{"formula": "AlHF(ads) → AlF(ads) + H(ads) on the Ru(0001) surface", "xc": "RPBE//rev-vdW-DF2", "remark": "this method puts whole depositions too far uphill", "reaction energy relative to isolated adsorbed species, without coadsorbate interactions [eV]": -0.05}
{"formula": "surface reaction CH3C(O)2CC(C)O_ads → CH3C(O)O_ads + CC(C)O_ads over Mo(110)", "xc": "optB88-vdW//rev-vdW-DF2", "remark": "not checked against measurements", "reaction energy relative to isolated adsorbed species, without coadsorbate interactions [eV]": -0.03}